Computed values

a free-standing (010) film of 4 cation layers cut from polar orthorhombic (Pca21) HfO2, polar axis c, bare | r2SCAN+rVV10 (remark: this method missed its lab check; it may have no barrier to the lower form; only metastable) | interlayer relaxation between cation layers 1 and 2 relative to the bulk (numbered from the surface, averaged over both faces): -3.7 % | interlayer relaxation between cation layers 2 and 3 relative to the bulk (numbered from the surface, averaged over both faces): 0.4 %
freestanding (011)-oriented Hf0.5Zr0.5O2 thin film 10 cation layers thick, cut from the ferroelectric orthorhombic Pca2_1 phase, polar axis c, Hf and Zr in alternate planes, bare | r2SCAN+rVV10 (remark: this method missed its lab check; it may have no barrier to the lower form; only metastable) | (d_1,2 − d_bulk)/d_bulk for cation planes numbered from the +P face: -1.7 % | (d_2,3 − d_bulk)/d_bulk for cation planes numbered from the +P face: -2.5 % | (d_3,4 − d_bulk)/d_bulk for cation planes numbered from the +P face: 0.6 % | (d_4,5 − d_bulk)/d_bulk for cation planes numbered from the +P face: 1.8 % | (d_5,6 − d_bulk)/d_bulk for cation planes numbered from the +P face: -0.2 % | (d_6,7 − d_bulk)/d_bulk for cation planes numbered from the +P face: 3.1 %
a free-standing (110) film of 8 cation layers cut from polar orthorhombic (Pca21) ZrO2, polar axis c, with 1 × (3 O replaced by 2 N) on each face per 37 Å² cell | r2SCAN+rVV10 (remark: not checked against measurements) | interlayer relaxation between cation layers 1 and 2 relative to the bulk (numbered from the surface, averaged over both faces): -15.4 % | interlayer relaxation between cation layers 2 and 3 relative to the bulk (numbered from the surface, averaged over both faces): 2.6 % | interlayer relaxation between cation layers 3 and 4 relative to the bulk (numbered from the surface, averaged over both faces): 0.8 % | interlayer relaxation between cation layers 4 and 5 relative to the bulk (numbered from the surface, averaged over both faces): 0.0 %